With HSE06, we obtain for Fe6Ga2N (P4/mmm, No. 123) (+2.4% biaxial strain in the (001) plane, other dimensions held) a calculated electronic band gap of 0.00 eV. Calculations on Sr3Al3Si2SbO14 (P321, No. 150) (+1.5% biaxial strain in the (0001) plane) with mBEEF yield a calculated electronic band gap of 4.93 eV. Calculations on Ba2SOCl2 (C2, No. 5) with HSE06+D3 yield a calculated electronic band gap of 3.55 eV. With r2SCAN, we obtain for CrMn2Pd (Fm-3m, No. 225) a net magnetic moment μ of 3.10 Bohr magnetons per atom. Calculations on Hf2SnV2Te10 (P-3m1, No. 164) with r2SCAN+rVV10 yield a calculated electronic band gap of 0.00 eV. With PBEsol, we obtain for Cs5AuO2Te (P4/mmm, No. 123) (+1.5% uniaxial strain along [001]) a strong-absorption edge at α = 10 × 10⁴ cm⁻¹ of 2.570 eV, a R(589 nm) of 16.30 %, a refractive index at 589 nm of 2.352, a k (589 nm) of 0.058, a refractive index at 193 nm of 1.572 and a k (193 nm) of 1.022. Calculations on Co2Fe5Pd3 (P2/m, No. 10) with HSE06 yield a DOS near EF (about ±0.2 eV) of 0.198 states/eV per atom, a DOS spin polarization near EF of 5.48 % and a largest atomic spin magnetic moment of 3.566 μB. Calculations on SnZnSe2 (P3m1, No. 156) (at 2 GPa) with r2SCAN+D3(BJ) yield a cell length a of 3.950 Å, a unit-cell parameter c of 15.30 Å, a crystallographic density Dx of 5.494 g cm⁻³, an average nearest-neighbor distance of 2.529 Å, a shortest bond length from Se to its first coordination sphere of 2.342 Å and a distance from selenium to the furthest atom in its first coordination sphere of 2.715 Å. Calculations on Fe6InSi (R-3m) (no spin) with LDA yield a DOS near EF (about ±0.2 eV) of 1.968 states/eV per atom and a ΔE relative to the FM-initialized calculation of 118.9 meV per Fe atom. Calculations on ZrVNbSb (I4/mmm) with HSE06 yield a volume per atom of 18.5 Å³/atom. Calculations on cubic perovskite BaNbO3 (Pm-3m, No. 221) with revTPSS yield a calculated electronic band gap of 0.00 eV. With MACE-MPA-0 (machine-learned potential), we obtain for YLuIn2O6 (P-3m1, No. 164) a lowest ω_opt(Γ) (< 0 if imaginary) of -58.47 cm^-1. With PBEsol, we obtain for Co5Al4Ge (P4/mmm, No. 123) (spins alternating (110) planes) a volume per atom of 11.3 Å³/atom. Calculations on Pt2PSb2Cl (P2_1, No. 4) with PET-OMat-S (machine-learned potential) yield an E_form of -0.41 eV/atom. Calculations on MgPd2Ag (P4/mmm, No. 123) with MS1 (remark: doubtful: it relaxed to a cell whose proportions differ from the given one's by over 8%) yield a calculated electronic band gap of 0.00 eV. With PBEsol, we obtain for Rb2AuBi (Cmcm, No. 63) an electron effective mass m* of 0.20 m0. Calculations on C3H12GaN (R3m, No. 160) with RS-DDH yield a calculated direct gap Eg,dir of 8.814 eV. With PBEsol+U, we obtain for Ca3HfTiO7 (I4mm, No. 107) a calculated electronic band gap of 2.21 eV. With HISS, we obtain for La2Au6Al (P-3m1) a calculated electronic band gap of 0.00 eV. With PBEsol, we obtain for MnFe4Co2Pt (I4/mmm) (on the lattice of MnFe4Co2Ni) a DOS near EF (about ±0.2 eV) of 1.026 states/eV per atom, a DOS spin polarization near EF of -31.68 %, a largest atomic spin magnetic moment of 2.553 μB and an orbital magnetic moment of the most magnetic element of 0.057 μB. Calculations on RbCdInI4Br2 (C2, No. 5) (+1.5% biaxial strain in the (001) plane) with vdW-DF2 (remark: doubtful: it relaxed to a cell whose proportions differ from the given one's by over 8%) yield a volume per atom of 45.1 Å³/atom. Calculations on Pb2Zn2SeTe3 (P-4m2, No. 115) (at 6 GPa) with r2SCAN yield a R(589 nm) of 39.67 %, a refractive index at 589 nm of 3.989, a k (589 nm) of 1.247, a refractive index at 193 nm of 1.404 and a k (193 nm) of 2.010. With EAM (force field), we obtain for Ti6CoPd (I4/mmm, No. 139) a compression modulus of 127 GPa. Calculations on CdAsP (R3m, No. 160) with PBEsol yield an isotropic shear modulus μ (Hill approximation) of 11.21 GPa, a VRH-averaged elastic modulus E of 31.29 GPa, a C11 of 81.57 GPa, a C12 of 52.04 GPa, a C13 of 38.13 GPa and a C33 of 51.48 GPa.